ScNi2Ga [Fm-3m] by r2SCAN meta-GGA => formation energy E_f of the most favorable swap defect between two different elements 1.54 eV
Sr2Cs3Cl7 [I4/mmm, no. 139] by r²SCAN+U ΔSCF, scaled to measurement (remark: in a strongly distorted host) => estimated E_abs (Ce³⁺, lowest 4f→5d) 3.66 eV
TiHf [Cmcm, no. 63] by r2SCAN meta-GGA => density 9.47 g cm⁻³, formation energy with respect to competing phases 33 meV per atom, E_coh per atom 5.50 eV per atom, density of states at the Fermi energy 0.87 per eV per atom
AlFeV6 [Pm-3, no. 200], (210) slab by r2SCAN meta-GGA => work function 4.1 eV
Sb3AsTe6 [R3m, no. 160] by r²SCANh => enthalpy of formation -0.1 eV per atom
hexagonal InGaO3 [P63/mmc] by HSE06 hybrid DFT => calculated E_g (direct) 3.51 eV [observed: InGaO3 (β-Ga2O3 type, C2/m): band gap = 3.3 eV (approximate)]
MgAg2SiS4 [I-42m, no. 121], neutral sulfur vacancy by HSE06+D3 => net magnetic moment of the vacancy supercell relative to the pristine supercell 0.00 Bohr magnetons
Mo2WO6 [P42/mnm, no. 136], (110) slab by r²SCAN+U+rVV10 => surface energy γ 1.6 J m-2
ScAg8La7O16 [P-1, no. 2] by r²SCANh => enthalpy of formation -2.4 eV per atom
Al7Cu5Th [Imm2, no. 44] by r²SCAN, from the Fermi surface => mean intraband plasma frequency 3.86 eV
KRh2B2 [I4/mmm] by r2SCAN meta-GGA => formation energy E_f of the most favorable swap defect between two different elements 3.65 eV
SnSr16Ge7O32 [P1, no. 1] by r²SCANh => cell volume per atom 15 Å³ per atom
Ir2In3 [P-3m1] by r2SCAN meta-GGA => compression modulus 150 GPa
Sn6Mn6Sc [P6/mmm, no. 191], (10-13) slab by RPBE (remark: perhaps lowered by a distortion) => surface energy γ 1.0 J m-2
CuHg2InSe4 [Cm] by r²SCANh => enthalpy of formation -0.4 eV per atom
Ga5Sc3O12 [Cm, no. 8] by HSE06 hybrid DFT => calculated bandgap energy 4.9 eV